amorphous phase of InGaZnO4 (270 K/ps quench), O atom (bonded to 1 In and 2 Ga; 2.96 Å from the defect) at an O vacancy holding one H (charge +1; as H on metal; the missing O was bonded to 2 In, 1 Ga and 1 Zn; nearest metals Ga at 1.8 Å, Zn at 2.2 Å, In at 2.6 Å, In at 2.8 Å and Ga at 3.3 Å)
functional: HSE06 on r2SCAN geometries
remark: such values missed their lab check; a learned potential made the glass
¹⁷O quadrupole coupling C_Q (eQV_zz/h): 5.85 MHz